First-principles data

rutile O$_2$Sn (space group P4$_2$/mnm, #136), antimony substituting for tin paired with nitrogen substituting for oxygen (SbSn–NO), charge 0, Cs symmetry, atom: the defect's N, with 1 Sb and 2 Sn as neighbours / r2SCAN / on-site force constant along the stiffest axis (all other atoms fixed) 35.8 eV/Å² / middle eigenvalue of the on-site force-constant matrix with all other atoms held fixed 24.9 eV/Å² / minimum principal value of the onsite force-constant tensor Φ$_{ii}$ (all other atoms clamped) 4.03 eV/Å²
GaP, silicon substituting for gallium paired with silicon substituting for gallium (SiGa–SiGa), charge +1, C2v symmetry, atom: one of the defect's two Si, with 4 P as neighbours / r2SCAN (remark: a nearby empty level may soften the modes too much) / on-site force constant along the stiffest axis (all other atoms fixed) 13.2 eV/Å² / middle eigenvalue of the on-site force-constant matrix with all other atoms held fixed 12.6 eV/Å² / minimum principal value of the onsite force-constant tensor Φ$_{ii}$ (all other atoms clamped) 9.36 eV/Å²